DFT results

| Compound | Space group | System | Method | Remark | Result |
|---|---|---|---|---|---|
| Ge2ZrF8 | C2/m, monoclinic | two-dimensional (2D) nanosheet, thickness of 3 layers | rVV10 | - | computed band gap 4.41 eV |
| MnSi2 | - | (001)-cut slab, ≈15 Å thick, Si → Sn substitution at the outermost Si sites | HSEsol | - | density of states within about 0.2 eV of the Fermi energy 0.289 states/eV per atom; spin polarization near EF -62.04 %; largest atomic spin magnetic moment 2.758 μ_B |
| In2Te3 | R-3c, rhombohedral | (0001) facet, 10.0 Å slab | HSE03 | doubtful: this k-mesh is coarse for a metal | ionization potential 5.79 eV |
| HfSnPtS6 | P312, trigonal | two-dimensional (2D) nanosheet, thickness of 2 layers | r2SCAN+rVV10 | - | ionization potential 6.85 eV |